Crystal & Symmetry & Theory & Distance to the convex hull [meV atom⁻¹] & E_coh [eV per atom] & Density ρ [g/cc] & ΔH_f (incl. SOC) [eV per atom] \\
\hline
CsScThSe5 & Cmcm & r²SCAN+rVV10 & 0.0 & 4.87 & 5.66 & -1.760 \\